a-InGaO (In:Ga = 1:5), O atom (of a hydroxyl; neighbours Ga at 1.85 Å (which has 4 O), In at 2.12 Å (6 O); H at 1.019 Å; 1.02 Å from the defect) at interstitial H (charge +1; as a hydroxyl; nearest metals Ga at 2.4 Å, Ga at 2.5 Å, In at 2.5 Å, Ga at 2.7 Å and Ga at 3.3 Å), 1 eV broadening, energy scale calibrated to ZnO's measured peak by LAK with a full core hole on r2SCAN geometries (remark: not checked against measurements; a learned potential made the glass) -> O K-edge XANES peak height (absolute cross section, peak 1 of 2) 1.59 Mb, O K-edge absorption cross section at the 2nd of 2 peaks 0.43 Mb
an O vacancy near the interface of Al2O3 on Ga-terminated GaAs(001), 5.9 Å into the amorphous Al2O3 from interface 2, the lower cation-terminated (001) face of GaAs against Al2O3, at a site bonded to 3 Al by TASK (remark: one site in one model; includes a wider rearrangement of the stack; a lower structure may be missing; the same calculation in HSE06 missed its lab check) -> disproportionation energy U_eff for 2 D^q → D^(q+1) + D^(q−1), q = +1 -1.82 eV
amorphous In-Ga-Zn oxide (In:Ga:Zn = 5:1:6), H atom (neighbours Zn at 1.56 Å (which has 3 O), In at 2.03 Å (5 O); nearest O at 2.35 and 2.60 Å) at interstitial H (charge -1; as H on metal; nearest metals Zn at 1.6 Å, In at 2.0 Å, Zn at 2.4 Å, Zn at 2.6 Å and Zn at 3.2 Å) by LAK on r2SCAN geometries (remark: such values missed their lab check, which had only other elements; a learned potential made the glass; usually not the lowest form at this charge; includes a lasting rearrangement of the glass) -> C_Q(²H) 0.064 MHz, EFG tensor asymmetry 0.46
vanadium nitride in #187, interstitial Cl diffusion, at rest Cl takes a site of N and pushes that atom out, in the fastest direction, along [001] by r2SCAN + harmonic transition-state theory (remark: not checked against measurements; the lowest interstitial has a host atom off its site, which may take a high barrier to reach; in the undisturbed crystal it would dissolve less, bind to vacancies much more strongly and perhaps move faster; the small cell strains the interstitial, raising its energy; the small cell strains the saddle, raising its energy; one saddle of the network is mostly a move of host atoms, with an assumed prefactor; a lower path may have been missed; most of the impurity would be trapped at vacancies, so a measured diffusivity would be lower) -> log₁₀[D(100 °C)/(m² s⁻¹)] -76.2, log₁₀[D(400 °C)/(m² s⁻¹)] -45.4, log₁₀[D(800 °C)/(m² s⁻¹)] -31.0, apparent activation energy of the diffusion coefficient at 400 °C 5.15 eV, common logarithm of the diffusion frequency factor D₀ in m²/s at 400 °C -6.8
precursor complex in the gas-phase ligand metathesis of VCl4 with Al(C2H5)3 giving V(C2H5)Cl3 and Al(C2H5)2Cl, doublet by r2SCAN-D4//ωB97X-D3(BJ) (remark: not checked against measurements) -> relative enthalpy at 298 K (vs. separated reactants) -29.8 kJ mol⁻¹
N diffusion along the coincidence interface of Mo(001) with TiN(001), matched at 8:9 surface cells, rotated by 45°, TiN strained by -0.7% and -0.7% by RPBE (remark: the same calculation in r2SCAN missed its lab check; an idealized interface) -> ΔE_sub of N relative to the most stable N state there 0.00 eV, ΔE(N_i) relative to the most stable N state there 0.14 eV
RuAl(110) with 1.0 fluorine atoms per square nanometre on the terrace, etch step *RuF + *F → RuF2(g) (the Ru is an adatom, and takes F from the terrace), 1.00 nm² cell by r2SCAN+rVV10 (remark: r2SCAN+rVV10's magnetism here may be an artefact; the open-shell product is less sure) -> ZPE correction to the reaction energy with products fully separated -0.04 eV
4H-silicon carbide in #186, defect pair of a substitutional S impurity at the C site and the Si vacancy, 4H polytype, charge -1, C1 but nearly Cs symmetry by PBEsol at r2SCAN's lattice -> mean S–Si distance (defect S to 3 Si neighbours) 2.190 Å
fourth transition state in the aqueous cleavage of the Si-O bond of Si-OH at a bridgehead of the cage Si(OSiH2O)3SiH (a cluster model of SiO2) by water, 3 further explicit waters, in pure water, associative path; at this point: Si-O breaks by B3LYP-D4/C-PCM -> internuclear distance of the scissile Si–O bond to the leaving group 2.155 Å, magnitude of the imaginary frequency ν‡ 76 cm⁻¹
α-quartz SiO2(0001) with 9.7 OH per nm², all in geminal Si(OH)2 pairs, etch step (*O)SiF3 + HF(g) + HF(g) → *OH + HF(g) + SiF4(g) (HF breaking the last Si-O back bond, with a second HF as the proton's relay; once the site has reacted with 1 HF), 1.44 nm² cell by ωB97M-V//r2SCAN+rVV10 (remark: not checked against measurements; other bonds change too) -> reaction energy from the separated reactants to the separated products -0.17 eV, reaction energy before product desorption, relative to the separated reactants -0.43 eV, E_des,total (both gaseous products) 0.25 eV
t-HfO2:Gd (P42/nmc) with 6.25% Gd on the cation sublattice and 1.56% charge-compensating V_O on the O sublattice, clamped to the polar phase's (111) plane at -1% biaxial strain, in its own lowest orientation, one quasi-random Hf30Gd2O63 cell by DFT (PBEsol) (remark: the same calculation in r2SCAN+rVV10 missed its lab check; the tetragonal cell is distorted, and is tetragonal only on average) -> relative energy with respect to the ferroelectric Pca2_1 film 26.4 meV per formula unit
reaction Cu(hfac)(vtms)(g) + 1/2 H2(g) → Cu(s) + Hhfac(g) + vtms(g), Hhfac: hexafluoroacetylacetone (enol), hfac: hexafluoroacetylacetonate, vtms: vinyltrimethylsilane, SiC5H12 by r2SCAN+rVV10//rev-vdW-DF2 (remark: this method missed its lab check, putting depositions too far uphill) -> ΔE_elec of reaction 0.00 eV, Gibbs free energy of reaction at 200 °C and 1 bar partial pressure of each gas -0.51 eV, Gibbs free energy of reaction at 300 °C and 1 bar partial pressure of each gas -0.62 eV, Gibbs free energy of reaction at 400 °C and 1 bar partial pressure of each gas -0.73 eV
Al2SiO5 glass, reaction Al-O + HBr → Al-Br + H-O of one molecule with one Al-O bond, at one 1.81 Å bond picked as typical, with the attacked Al bonded to 4 O, and the leaving O to 3 Al at angles of 110° and 115° to the bond by r2SCAN+rVV10 (remark: a learned potential made the glass; other bonds change too; the attacked bond doesn't fully break) -> ZPE correction to the barrier measured from the separated reactants (free gas and empty glass) 0.01 eV
α-alumina, defect pair of a substitutional Ca impurity at the Al site and a substitutional N impurity at the O site, charge -1, spin 1/2, about C1 symmetry, nucleus: O with 3 Al at 1.81 to 1.93 Å and 1 Ca at 2.29 Å, 2.72 Å from the atom with the most spin by r2SCAN on HSE06 geometries (remark: in a test radical the isotropic part was over 25% off the all-electron value) -> isotropic hyperfine parameter a for ¹⁷O -4.59 MHz, A_dip(¹⁷O) (A∥ = A_iso + 2A_dip) -2.40 MHz
tantalum nitride in #189, Ti at an interstitial site by optB86b-vdW on r2SCAN geometries (remark: not checked against measurements; may not be converged with the cell's size) -> solution energy of Ti relative to bulk Ti 7.82 eV
bare RuO2(110) surface, ordered monolayer of the carboxylic acid C7H6O2 (R-COOH → RCOO* + H*, R = phenyl, H* on a surface anion), 3.4 molecules per nm², 2 per cell by rev-vdW-DF2 (remark: this kind of calculation missed its lab check; r2SCAN+rVV10's magnetism here may be an artefact; such changes were mostly too negative; without spin, though the layer may be magnetic) -> WF shift vs. uncoated substrate -1.10 eV
otherwise H-passivated (110) surface of Si, band of the bend of SiH bonded to three Si (the lower in wavenumber of 2 such; one mode per cell) beside the reacting site before the step SiH3CH3(g) → SiH2CH3* + H* (at two bonded surface atoms (bare Si and bare Si)), 1.3 nm² cell by r2SCAN+rVV10 (remark: not checked against measurements) -> IR intensity per cell from the dynamic dipole normal to the surface 0.5 km/mol
monoclinic hafnium oxide, defect pair of a substitutional Nb impurity at the Hf site and a substitutional Sn impurity at the Hf site, charge 0, spin 1/2, about C1 symmetry, nucleus: O with 1 Nb at 2.16 Å and 3 Hf at 2.16 to 2.26 Å, 2.16 Å from the atom with the most spin by r2SCAN on HSE06 geometries (remark: in a test radical the isotropic part was over 25% off the all-electron value) -> isotropic hyperfine parameter a for ¹⁷O -3.34 MHz, A_dip(¹⁷O) (A∥ = A_iso + 2A_dip) -4.52 MHz
monoclinic HfO2(010) sandwiched between W(110) electrodes, W atom (bonded to 1 O at 2.31 Å and 8 W at 2.67 to 3.33 Å; 2.7 Å from the defect's centre; 0.3 Å outside the electrode's outer plane) at Si on Hf's site (2.8 Å into the monoclinic HfO2(010) from the electrode's outer plane) in a stack by r2SCAN ΔSCF (remark: atoms' shifts narrowly missed their lab check; one small model of the interface; includes a wider rearrangement of the stack; atoms move off their sites) -> W 4f core-level shift relative to the same atom in the defect-free structure 0.26 eV
Ru(0001), with a quarter layer of O in hcp hollows (2×2), band of the antisymmetric C-H stretch of CH3 bonded to N (mixed with the C-H stretch of CH3 bonded to N; the 3rd highest in wavenumber of 3 such; 2 modes per cell) at the reacting site after the step Hf(NMe2)4 → Hf(NMe2)3* + NMe2*, 1.0 nm² cell by r2SCAN+rVV10 (remark: the product may have lower forms) -> average length of the bonds undergoing the stretching vibration 1.103 Å, Cartesian spring constant between the bonded atoms along the internuclear axis 26.8 eV/Å², portion of the band attributable to the stated motion 75 %
adsorbate-free Co(0001) surface, ordered monolayer of the carboxylic acid C8H8O2 (R-COOH → RCOO* + ½ H2, R = benzyl), 3.17 molecules per nm², 1 per cell by rev-vdW-DF2 (remark: this kind of calculation missed its lab check) -> film thickness from the topmost atom of the uncoated substrate to the topmost atom of the monolayer, ignoring hydrogen 6.3 Å
(2×1)-reconstructed Ge(100) with one Cl on every dimer atom after Cl→F exchange of 0.8 per nm², 1.28 nm² cell by r2SCAN+rVV10 (remark: this method missed its lab check on level shifts) -> ΔV_vac relative to the unmodified surface, referenced to the bulk-like potential in the slab interior 0.07 eV
monoclinic zirconia in #14, substitutional Te impurity at the O site, charge -1, spin 1/2, on the O site with 3 Zr at a mean 2.09 Å, about C1 symmetry, nucleus: Zr with 7 O at 2.04 to 2.30 Å, 3.07 Å from the atom with the most spin by hybrid DFT (HSE06) (remark: not checked against measurements) -> e²qQ/h (⁹¹Zr) 4.49 MHz, asymmetry parameter of the electric-field-gradient (EFG) tensor 0.54
(0001) face of β-Si3N4 bearing 6.0 NH2 and 6.0 NH per 100 Å², reaction N-Ta(NMe2)4* + NH3 + NH3 → N-Ta(NH2)(NMe2)3* + HNMe2 + NH3 (co-reactant's ligand exchange; following N-H* + Ta(NMe2)5 → N-Ta(NMe2)4* + HNMe2; the grafted Ta is bonded to one NH of the surface), 1.50 nm² cell by HSE06-D3(BJ)//r2SCAN+rVV10 (remark: r2SCAN+rVV10 missed its lab check on barriers) -> Ea (from the adsorbed state) 0.99 eV, transition-state energy relative to the separated reactants 0.55 eV, reverse-direction barrier height, max rise from a minimum to a saddle 1.29 eV, overall barrier height including desorption, max(Ej − Ei) over all states i and later states j 0.99 eV